DFT results

Within DFT (PBE), BaPbAsI (Pmm2) is found to have an a of 4.503 Å, a length of lattice vector b of 5.456 Å, a length of lattice vector c of 8.382 Å, a calculated density of 4.405 g/cm³, an average nearest-neighbor distance of 3.063 Å and an average nearest-neighbor distance around Pb (CN = 2) of 2.840 Å.